{"compound": "antiparallel bilayer of CdI2-type ZnBr2 on PtSe2 sliding from AbC AcB to AbC BaC stacking", "system": "site order bottom to top, uppercase = anion, coherently strained layers", "method": "DFT-LDA", "remark": "not checked against measurements; the LDA lacks long-range dispersion", "interlayer binding energy per unit area for the AbC BaC stacking [meV/Å^2]": 9.21}
{"compound": "a parallel bilayer of MgBr2 on ZrSe2 sliding from AbC AbC to AbC BcA stacking", "system": "sites lettered from the bottom, anions in capitals, strained to a common lattice", "method": "optB86b-vdW", "remark": "not checked against measurements; sensitive to the choice of valence shells", "interlayer binding energy in AbC AbC stacking [meV/Å^2]": 18.50, "interlayer sliding barrier out of the AbC AbC stacking [meV per unit cell]": 18.93, "area-normalised sliding barrier from the AbC AbC stacking [meV/Å^2]": 1.525, "sliding barrier relative to AbC BcA stacking [meV per unit cell]": 6.75, "maximum lateral shear stress between the layers, starting from AbC AbC stacking [MPa]": 309}
{"compound": "antiparallel bilayer of WS2 sliding from AbA BaB to AbA CbC stacking", "system": "stacking sequence read from the bottom up, capital letters denote anions", "method": "optB86b-vdW", "remark": "not checked against measurements; this method probably binds layers somewhat too strongly", "binding energy between AbA BaB-stacked layers [meV/Å^2]": 25.09, "activation barrier Ea for lateral sliding from the AbA BaB stacking order [meV per unit cell]": 22.38, "activation energy per unit area for sliding away from the AbA BaB registry [meV/Å^2]": 2.574, "energy barrier for sliding out of the AbA CbC configuration [meV per unit cell]": 4.66}
{"compound": "PtSSe-on-PtS2 bilayer, with the PtSSe layer ordered Se-Pt-S upward, going from AbC AcB to AbC BaC stacking by sliding", "system": "site order bottom to top, uppercase = anion, coherently strained layers", "method": "DFT-LDA", "remark": "not checked against measurements; the LDA lacks long-range dispersion", "interlayer binding energy per unit area for the AbC AcB stacking [meV/Å^2]": 15.69}
{"compound": "monolayer SnS2 on a polar monolayer of CuBiP2S6", "system": "√3×√3 on 1×1 cells, rotated by 30°, the polar layer strained to fit, the polar layer's dipole away from SnS2, which lies on its side without the Cu", "method": "r²SCAN+rVV10", "remark": "not checked against measurements", "interlayer BE [meV/Å^2]": 14.78, "spacing of the atomic planes bounding the van der Waals gap [Å]": 3.130, "change in electrostatic potential from the vacuum below to the vacuum above [V]": -0.338, "electron transfer to SnS2 from the polar layer [×10¹² cm⁻²]": 2.02}
{"compound": "SnSSe-on-HfSe2 bilayer, with the SnSSe layer ordered S-Sn-Se upward, going from AbC AcB to AbC BaC stacking by sliding", "system": "site order bottom to top, uppercase = anion, coherently strained layers", "method": "r²SCAN+rVV10", "remark": "not checked against measurements", "interlayer binding energy per unit area for the AbC AcB stacking [meV/Å^2]": 16.31, "interlayer sliding energy barrier Eb from AbC AcB stacking order [meV per unit cell]": 19.18, "sliding barrier per area out of AbC AcB stacking [meV/Å^2]": 1.582, "interlayer sliding energy barrier Eb from AbC BaC stacking order [meV per unit cell]": 11.25, "maximum interlayer shear stress for sliding out of AbC AcB stacking [MPa]": 352}
{"compound": "bilayer of α-In2Se3-type Ga2Te3, upper layer fourfold side up and lower layer fourfold side down, sliding from AbBcA BaCcB to AbBcA CbAaC stacking", "system": "stacking sequence read from the bottom up, capital letters denote anions", "method": "optB86b-vdW", "remark": "not checked against measurements; rough, as the gap is nearly or fully closed; a layer's own planes slip at some shifts, so it may keep its form only by symmetry; sensitive to the choice of valence shells", "interlayer BE [meV/Å^2]": 22.56}
{"compound": "6L WSe2 with layer sequence AbA–BcB–AbA–CaC–BcB–CaC (bottom to top)", "system": "stacking sequence read from the bottom up, capital letters denote anions", "method": "rev-vdW-DF2", "remark": "not checked against measurements; sensitive to the choice of valence shells", "interlayer binding energy per interface [meV/Å^2]": 22.49}
{"compound": "stack of MoS2, WS2 and WS2 (bottom to top) in AbA BaB CbC stacking", "system": "site order bottom to top, uppercase = anion, coherently strained layers", "method": "optB86b-vdW", "remark": "not checked against measurements; this method probably binds layers somewhat too strongly", "interlayer binding energy per interface [meV/Å^2]": 25.11}
{"compound": "stack of MoSe2, MoSe2 and WSe2 (bottom to top) in AbA BcB AbA stacking", "system": "site order bottom to top, uppercase = anion, coherently strained layers", "method": "optB86b-vdW", "remark": "not checked against measurements; sensitive to the choice of valence shells", "interlayer binding energy per interface [meV/Å^2]": 24.95}